Simulation summary

With PBEsol ΔSCF on r2SCAN+rVV10 geometries, we obtain for a C atom (bonded to 2 H, C and Al) of intact adsorbed AlEt3 on bare (0001)-oriented ruthenium surface (surface concentration Γ = 0.99 nm⁻²) (remark: not checked against measurements; partly dissociated, with a bond stretched by over 18%) a core-level C 1s binding-energy shift (relative to C bonded to 2 H, C and Al in gaseous AlEt3, after adding the adsorbate-free surface's work function) of -0.76 eV.
With PBEsol, we obtain for a single Ir adatom on Rh(111) (remark: the same calculation in r2SCAN+rVV10 missed its lab check on metal adatoms; functionals disagree on its spin) an adatom adsorption energy, E_ads = E(slab+atom) − E(slab) − E(atom) of -5.854 eV.
With a collision-limit estimate on PBE0-D3(BJ), we obtain for the gas-phase reaction AsH2(NHMe) → AsH2 + NHMe (remark: not checked against measurements) a log10 k∞ (s⁻¹), upper bound, 200 °C of -7.9, a log10 k∞ (s⁻¹), upper bound, 300 °C of -3.3 and a log10 k∞ (s⁻¹), upper bound, 400 °C of -0.1.
With r2SCAN-D4//ωB97X-D3(BJ), we obtain for an intermediate of the gas-phase oxidative addition MoCl4 + N2H4 → Mo(NH2)2Cl4 (triplet, with both the old and the new bonds) (remark: not checked against measurements) an enthalpy change from the free reactants at 298 K of -101.6 kJ/mol.
Calculations on the reaction Si-O + NH3 → Si-NH2 + H-O of one molecule with one Si-O bond in amorphous Al2SiO5 (at the bond with the lowest transition state found) with PBE0-D3(BJ) on r2SCAN+rVV10 geometries (remark: barely checked against measurements; a learned potential made the glass; probably about 0.2 eV too low, to judge by coupled cluster on molecules; the search is unsure in glasses with a metal; the attacked bond doesn't fully break; includes the molecule's move from another atom, where it may react more easily) yield a transition-state energy above the molecule's lowest state beside the bond of 1.21 eV.
Calculations on a free-standing (011) slab of polar orthorhombic (Pca21) ZrO₂ with 8 cation layers (bulk P along [001], H₂O surface density of 2 per 38 Å² on each of the two faces) with one-shot HSE06 on r2SCAN+rVV10 orbitals and geometries (remark: not checked against measurements; includes the effect of the field from its faces' net charge; it may have no barrier to the lower form; only metastable) yield a surface excess energy per unit area relative to the parent crystal and gaseous H₂O at 0 K, averaged over both sides of 0.336 J/m² and a formation energy relative to monoclinic P21/c bulk and gas-phase H₂O at 0 K of 161.5 meV per cation.
Calculations on MgO in the rock-salt structure with Be occupying 4 of the 16 Mg sites in the cell (one quasi-random cell, (001) film clamped to the lattice of TiN, space group P1, pseudocubic axes a ≤ b, single domain at 0 K and fixed strain) with PBEsol (remark: the same calculation in r2SCAN+rVV10 missed its lab check; r2SCAN+rVV10 misses the rise in permittivity seen in real (Be,Mg)O films) yield a directionally averaged static relative permittivity εr of 10.3, a static out-of-plane permittivity of 10.0, a total (electronic + ionic) dielectric constant along a of 10.2, an εb(0) of 10.7 and a total (ionic + electronic) dielectric constant in the c direction of 10.1.
With LAK on r2SCAN geometries, we obtain for a Zn atom (bonded to 4 O; 3.41 Å from the defect) at interstitial H (charge -1; as a hydroxyl; nearest metals Ga at 2.3 Å, Ga at 2.4 Å, Ga at 2.4 Å, Ga at 2.9 Å and Ga at 3.0 Å) in amorphous gallium zinc oxide with an atomic Ga:Zn ratio of 5:1 (remark: such values missed their lab check; a learned potential made the glass; metals trap two of the electrons, and in HSE06 such forms are almost never as stable as charge +1) a ⁶⁷Zn NMR quadrupolar coupling parameter C_Q of -17.4 MHz.
With r2SCAN+rVV10, we obtain for the band of the wag of NH2 bonded to two Si (one mode per cell) at the reacting site after the step N-MoF5* + NH3 → N-MoF4(NH2)* + HF (earlier: MoF6 binds at N-H and loses F as HF; one surface proton had also moved) on β-Si₃N₄(0001) with 6.0 NH₂/nm² and 6.0 NH/nm² (cell area 1.5 nm²) (remark: not checked against measurements; the product may have lower forms) a per-cell infrared absorption intensity for light polarized normal to the surface of 11 km/mol.
With r2SCAN+rVV10, we obtain for polar orthorhombic (Pca21) HfO₂ with Gd on 3.12% of the cation sites and F on 1.56% of the anion sites (0 GPa, one Hf₃₁GdO₆₃F quasirandom supercell, spatially uniform +P to −P switching, tetragonal pathway) (remark: not checked against measurements) a ΔEsw (switching barrier) of 82.2 meV per formula unit, an end-point energy difference of the switching path (final minus initial) at fixed dopant arrangement of 2.7 meV per formula unit and a Ps = ΔP/2 along the c axis of 52.2 μC cm⁻².
With ωB97M-V//ωB97X-D3(BJ), we obtain for gaseous Mo(CO)2(PH3) (name: dicarbonyl(phosphine)molybdenum) a GS spin multiplicity of 1.
With harmonic transition-state theory on rev-vdW-DF2, we obtain for the reaction Ti(CH3CH(CH2)CH3)CpCl2* + H* → TiCpCl2* + CH3CH(CH3)CH3* on Al-terminated Al3Ti(110) (remark: this method missed its lab check on barriers) a base-10 logarithm of the per-site forward rate constant in s⁻¹ at 200 °C and unit coverages of 4.7, a base-10 logarithm of the per-site forward rate constant in s⁻¹ at 300 °C and unit coverages of 6.2, a base-10 logarithm of the per-site forward rate constant in s⁻¹ at 400 °C and unit coverages of 7.2 and a log10 of the site-normalized backward rate constant in s⁻¹ at unit coverages, 300 °C of -6.0.
Calculations on a complex of C substituting for B and a H interstitial in c-boron nitride (lowest-energy configuration for each charge state) with r2SCAN (remark: not checked against measurements) yield a relaxation volume of the defect with charge 0 of 4.9 Å³, a slope of the defect formation energy versus biaxial strain in the (001) plane (tensile positive) for charge state 0 of -189 meV/%, a dE_f/dε for uniaxial stress ∥ [110] (ε > 0 in tension, q = 0, min. over orientations) of -222 meV/% and a strain sensitivity of the defect formation energy under [110] uniaxial tensile stress, signed maximum over orientations (q = 0) of 32 meV/%.
Calculations on the gas-phase reaction ZnH(NEtMe) → ZnH(NHMe) + C2H4 with transition-state theory on ωB97M(2)//PBE0-D3(BJ) (remark: not checked against measurements) yield a log10 of the high-pressure-limit unimolecular rate constant k∞ in s⁻¹ at 200 °C of -17.0, a log10 of the high-pressure-limit unimolecular rate constant k∞ in s⁻¹ at 300 °C of -11.7 and a log10 of the high-pressure-limit unimolecular rate constant k∞ in s⁻¹ at 400 °C of -7.9.
Calculations on polar orthorhombic (Pca21) ZrO2 with Ta on 3.12% of the cation sites and N on 1.56% of the anion sites (stress-free, one quasi-random Zr31TaO63N cell, uniform polarization reversal with oxygen crossing the cation planes, through Pbcm) with r2SCAN+rVV10 (remark: not checked against measurements) yield a ΔEsw (switching barrier) of 128.6 meV per formula unit, an end-point energy difference of the switching path (final minus initial) at fixed dopant arrangement of 3.7 meV per formula unit and a Ps = ΔP/2 along the c axis of 66.4 μC cm⁻².
Calculations on gaseous InMeBr (name: bromo(methyl)indium) with binary-encounter-Bethe (BEB) theory on Hartree-Fock orbitals with an ωB97M-V threshold (remark: not checked against measurements) yield a total EI cross section (8 eV) of 0.0241 Å², a total EI cross section (10 eV) of 0.333 Å², a total EI cross section (12 eV) of 1.16 Å², a total EI cross section (15 eV) of 2.84 Å², a total EI cross section (20 eV) of 5.54 Å² and a total EI cross section (30 eV) of 8.67 Å².
With RPA@PBEsol//r2SCAN+rVV10, we obtain for HfCl₄ on amorphous Al₂O₃ with fluorine at 7.2 per nm² (0.90 intact molecules per nm²) (remark: not checked against measurements; one small patch, and a learned potential made the glass; the surface is metastable, as it has a lower form; at best metastable, as a reacted form is lower in r2SCAN+rVV10) a ΔE_ads (negative means binding) of -1.16 eV.
Calculations on ZrO₂ (Pca2₁) doped with Ce at 6.25% of the cation sublattice ((001) film, -3% biaxial strain, Zr₃₀Ce₂O₆₄ SQS cell, homogeneous polarization switching with polar and spacer layers interchanged) with LDA (remark: the same calculation in r2SCAN+rVV10 missed its lab check; real films switch at far lower fields) yield an intrinsic Ec from the steepest slope of the path (forward) of 11.9 MV/cm and an intrinsic coercive field from the maximum slope of the switching path, backward of 12.0 MV/cm.
With PBE0-D3(BJ)/SMD//B3LYP-D4 with no outer waters, we obtain for the aqueous conversion of [Ti(C2O4)2(OH)2]²⁻ (distorted octahedral, singlet, ligand bound by 4 carboxyl O) to [TiO(C2O4)2(H2O)2]²⁻ (pentagonal bipyramidal, singlet, ligand bound by 4 carboxyl O) (balanced by liquid water; ligand, in any protonation state: oxalate) (remark: not checked against measurements) a standard ΔG at 25 °C of 40.1 kJ/mol.
With PBE0-D3(BJ)//ωB97X-D3(BJ), we obtain for dissociative ionization of gaseous TaHCl₂ into TaCl₂ + H⁺ + 2 e⁻ by electron impact (remark: not checked against measurements; a ground state's spin is unsure) an Eth (thermochemical, 0 K) of 16.61 eV.
With ωB97M(2)//PBE0-D3(BJ), we obtain for the gas-phase reaction AlHCl2 → AlHCl + Cl (remark: not checked against measurements) a bond dissociation energy at 298 K (as an enthalpy) of 492.8 kJ/mol.
Calculations on perovskite CaTiO3 ((001) film at -2% biaxial strain, space group Pm, pseudocubic axes a ≤ b) with PBEsol (remark: the same calculation in r2SCAN+rVV10 missed its lab check; the cell is polar, so this may be a frozen ferroelectric's response; r2SCAN+rVV10 missed a lab check of how strain shifts anatase's soft mode) yield a soft-mode frequency ωs in the a direction of 155 cm-1, a soft TO mode frequency for E ∥ b of 142 cm-1, a soft-mode frequency along the c axis of 132 cm-1, an a-axis soft-mode contribution normalized to the a-axis ionic dielectric constant of 0.12, a soft-mode fraction of the ionic dielectric constant along b of 0.26 and a soft-mode fraction of the ionic dielectric constant along c of 0.34.
With r2SCAN, we obtain for the four-layer cubic inclusion on (0001) in cadmium(II) sulfide (CdS) (space group P6₃mc, No. 186) (both boundaries taken together) a normal displacement across the fault (positive for expansion) of 0.022 Å and a −eΔφ across the fault, going toward the cation face (φ = electrostatic potential) of -0.157 eV.
Calculations on cyclic CH(O)CHCHCHCH adsorbed on the Ir(111) surface with rev-vdW-DF2 yield a Bader net charge Q_ads of -0.52 e, a change in work function due to adsorption of one adsorbate per 1.03 nm² of -0.80 eV and a highest adsorbate normal-mode frequency (harmonic approximation) of 3087 cm-1.